Simulation summary

1. otherwise H-covered Si(001)-2×1, reaction AsH3(g) → AsH2* + H* (dissociative adsorption) at neighbouring atoms of two dimers in one row (bare Si and bare Si), 2.36 nm² cell: r2SCAN+rVV10 zero-point energy correction to the adsorption energy before reaction 0.07 eV, ΔE_ZPE of the product state, referenced to the separated reactants 0.06 eV
2. In2O3 in the amorphous state, O atom (bonded to 4 In; 3.56 Å from the defect) at interstitial H (charge -1; as H on metal; nearest metals In at 1.9 Å, In at 1.9 Å, In at 2.7 Å, In at 2.7 Å and In at 3.4 Å): r²SCAN (remark: such values missed their lab check; a learned potential made the glass; usually not the lowest form at this charge; includes a lasting rearrangement of the glass) nuclear quadrupole coupling constant C_Q of ¹⁷O 2.70 MHz, asymmetry η_Q of the quadrupole coupling tensor 0.60
3. atomic Cl adsorbed on diamond(100)-(2×1), with one H on each dimer atom, adsorbate surface density 0.99 × 10¹⁸ m⁻²: RPBE-D3//r2SCAN+rVV10 (remark: not checked against measurements; the gap nearly closes, so it's sensitive to the cell and method) binding energy to the surface (negative if bound) -0.99 eV, E(adsorbate/surface) − E(surface) − ½E(Cl2) 0.30 eV
4. thermal ALD of Ru on Ru(0001) from RuOF4, then chd, doses: 10 Pa for 2 s then 100 Pa for 10 s, with 5 s purges, chd: 1,3-cyclohexadiene: a mean-field microkinetic model on r2SCAN+rVV10//rev-vdW-DF2 (worse than guessing on published processes) (remark: this model missed its lab check; no growth of Ru, with solid RuO2 favoured; that may be false, as this functional puts deposition too far uphill) net growth per cycle of ruthenium at a deposition temperature of 300 °C 0.00 atoms/nm², net growth per cycle of ruthenium at a deposition temperature of 400 °C 0.00 atoms/nm²
5. pristine NiSi(010) in the Pnma setting with b as the smallest lattice parameter, surface Ni atom (bonded to 6 Si, and to Si of the adsorbate; 1.3 Å below the adsorbate-free surface's top heavy atom) beside reacted SiH2 (split into SiH (on Ni and Si) and H (on Ni)), adsorbed at a surface density of 0.89 × 10¹⁴ per cm²: RPBE ΔSCF on r2SCAN+rVV10 geometries (remark: its lab check passed, but had no case like this; the thin slab distorts; the surface is metastable, as it has a lower form; its calibration, in a metal, may not carry over; other products may be lower) Ni 2p3/2 core-level binding energy relative to E_F (calibrated against one experimental peak) 853.36 eV
6. amorphous indium zinc oxide (2:1 In:Zn) with one O replaced by F, replacing O that was bonded to In at 2.13, 2.17, 2.18 and 2.24 Å, Fermi energy at the conduction band edge, with respect to ½F2 and ½O2: DD-PBE0 (remark: a learned potential made the glass; not checked against measurements; one site in one model; includes a lasting rearrangement of the glass) formation energy at charge -1 1.16 eV
7. α-aluminum oxide, Ga substituting for Al, neutral defects at 1e20 cm⁻³: HSE06 (partly with r2SCAN force constants) + T-matrix and Boltzmann transport (remark: the same calculation in r2SCAN missed its lab check) avg. phonon-defect scattering rate (ΔM only, f = 2 THz) 0.21 ns⁻¹, avg. phonon-defect scattering rate (ΔM only, f = 3 THz) 1.4 ns⁻¹, avg. phonon-defect scattering rate (ΔM only, f = 4 THz) 7.1 ns⁻¹, avg. phonon-defect scattering rate (ΔM only, f = 6 THz) 130 ns⁻¹, avg. phonon-defect scattering rate (ΔM only, f = 8 THz) 83 ns⁻¹, avg. phonon-defect scattering rate (ΔM only, f = 12 THz) 37 ns⁻¹
8. InGaZnO4 (IGZO) (space group P2/m, No. 10), Zn-Zn pair (Zn_Ga–Zn_Ga), Ga and Zn ordered in rows, charge -1, spin 1/2, about Cs symmetry, nucleus: Zn with 4 O at 1.96 to 2.04 Å, part of the defect, 2.04 Å from the atom with the most spin, mean of 2 alike: HSE06 C_Q(⁶⁷Zn) 13.5 MHz, asymmetry of the EFG tensor 0.52, spin-up minus spin-down electron count in the atom's Voronoi cell -0.003 electrons, s-projected spin magnetization within the atom's PAW sphere -0.003 electrons, N_p↑ − N_p↓ in the atom's PAW sphere -0.005 electrons, N_d↑ − N_d↓ in the atom's PAW sphere 0.005 electrons
9. pristine RuAl(110), surface Al atom (bonded to 6 Ru and 2 Al, and to F of the adsorbate; 0.2 Å above the adsorbate-free surface's top heavy atom; one of 2 alike) beside intact adsorbed SiF4, adsorbed at a surface density of 1.00 × 10¹⁴ per cm²: r2SCAN ΔSCF on r2SCAN+rVV10 geometries (remark: its lab check passed, but had no case like this; partly dissociated, with a bond stretched by over 18%; at best metastable, as a reacted form is lower) XPS chemical shift of Al 2p3/2 from the substrate component 0.76 eV, Al 2p3/2 initial-state shift vs. the substrate line 0.81 eV, core-hole screening contribution to the Al 2p3/2 BE shift relative to the substrate signal -0.05 eV
10. the aqueous cleavage of the Si-O bond of Si(OH)3-OB(OH)3⁻ (a cluster model of borosilicate glass) by H3PO4, 3 further explicit waters, etchant at 1 mol/L, associative path: B3LYP-D4/C-PCM (remark: this method missed its lab check) free energy rise between the two structures that determine the ωB97M-V barrier (25 °C) 76.0 kJ/mol
11. interstitial H in a stack of monoclinic HfO2(010) between Mo(110) electrodes with 5.6 more O per nm², 9.4×10¹³ defects/cm² in monoclinic HfO2, 10.4 Å from the electrode's outermost atomic layer at interface 2: HSE06 (remark: one site in one model; another charge is nearly as low) defect charge q for the Fermi level at that of the electrode -1 e, number of electrons the electrode gains from the defect, from Bader analysis -0.38, d(H–Hf), shortest bond of the H atom 1.98 Å, Bader charge on H -0.53 e
12. CH4S dissolved in water, singlet; ligand, in any protonation state: methanethiolate: ωB97M-V/SMD//B3LYP-D4 with 12 explicit outer waters average total IAO charge on the outer-sphere water molecules -0.05 e